Computed values

K2CaSi2O5(CO3) (P6322, no. 182); r2SCAN; mean Bader basin volume V_Bader of K: 18.9 Å3; mean Bader basin volume V_Bader of Ca: 11.6 Å3; mean Bader basin volume V_Bader of Si: 2.8 Å3; mean Bader basin volume V_Bader of C: 3.5 Å3; mean Bader basin volume V_Bader of O: 16.8 Å3